## Tl<sub>4</sub>BSe<sub>2</sub>SCl (Cm)
at 0 K, r²SCAN results
largest clamped Pockels coefficient r: 13.04 pm/V
clamped n³r in the best direction: 209.0 pm/V
largest clamped n³r over the permittivity along the field: 9.00 pm/V